Calculated properties

| Formula | Space group | Method | Bulk modulus [GPa] |
|---|---|---|---|
| CrHfB₄ | Cmmm, No. 65 | r²SCAN | 257 |
| B2 GaCo | - | r²SCAN | 186 |
| In₃Sc₂ | P4/m, No. 83 | r²SCAN | 69 |
| W4Co3B2 | Cmmm | r²SCAN | 288 |